Simulation summary

[r2SCAN+rVV10] monoclinic CuHgZnBeAlTe5 (C2): density = 6.05 g/cm³, energy above competing phases = 10 meV/atom, cohesive energy = 3.03 eV/atom
[r2SCAN+rVV10] monoclinic K2Si7As6 (C2/m): energy of formation = -0.27 eV per atom
[r2SCAN meta-GGA] Ti9C6Bi2 (P-31m): energy of formation = -0.77 eV per atom
[r2SCAN+rVV10] tetragonal NaLiGa2Te4 (I-4): bulk modulus = 28 GPa
[r2SCAN meta-GGA] Sc3Hf2B4N3 (P63/mmc), (10-16) surface: work function = 3.74 eV
[r2SCAN+rVV10] Ba2ZnSe3 (Pnma): energy of formation = -1.89 eV per atom
[r2SCAN+rVV10] orthorhombic ordered Cd0.8Zn0.2O (Cmc21): volume = 12.7 Å³ per atom
[r2SCAN meta-GGA] Y2Ni4Al3 (Cmce): volume = 15.7 Å³ per atom
[r2SCAN meta-GGA] rhombohedral La2MgSiO6 (R-3): volume = 11.1 Å³ per atom
[r2SCAN+rVV10] Sr3Rh2Bi3 (Cmcm): shear modulus = 28 GPa, Young's modulus = 72 GPa
[r2SCAN meta-GGA] orthorhombic Ba3SnS5 (Pnma): volume = 29.6 Å³ per atom
[DFT (PBEsol)] sapphire (Al2O3), neutral missing oxygen atom, O-rich chemical potentials: defect formation energy = 6.92 eV
[r2SCAN meta-GGA] β1-Ni3Si: states at Fermi level = 0.508 per eV per atom
[r2SCAN meta-GGA] monoclinic GdMgBO4 (P21/c): volume = 11.2 Å³ per atom
[HSE06 hybrid DFT] orthorhombic K2Mo2O7 (Cmce): theoretical band gap = 4.58 eV
[r2SCAN meta-GGA] (211) monoclinic Na2HgCd2Te4 surface (C2/c): surface energy = 0.28 J/m²
[r2SCAN+rVV10] monoclinic PdAlGeIrTe2 (P21/c): energy of formation = -0.47 eV per atom
[r2SCAN meta-GGA] orthorhombic TiTaFe4Al2H (Pmmm): bulk modulus = 220 GPa
[r2SCAN meta-GGA] Er12Os7 (P-3) (remark: 4f levels left out): theoretical band gap = 0.00 eV
[r2SCAN meta-GGA] Nb2VTe4 (C2/m): volume = 24.4 Å³ per atom
[r2SCAN+rVV10] Hf2Ta5Ge2C6 (R-3m): energy of formation = -0.72 eV per atom
[r2SCAN meta-GGA] (001) tetragonal Mg2Ir surface (I4/mmm): surface energy = 0.61 J/m²
[r2SCAN meta-GGA] (011) orthorhombic Ca2HgGa surface (Pmc21) (remark: on the second side of (011), N next to Ca, H to Ga): energy of NH3's fragments side by side in r2SCAN = -1.48 eV
[r2SCAN meta-GGA] rhombohedral Gd2Te2Se (R-3m): net moment = 0.00 μB per atom